Simulation summary

According to rev-vdW-DF2, the CH3CCH adsorbate on Rh(111) has a nearest surface Rh distance from adsorbate C of 2.00 Å, a d_C–H of the adsorbed species of 1.10 Å and a longest C-C bond length in the adsorbate of 1.50 Å.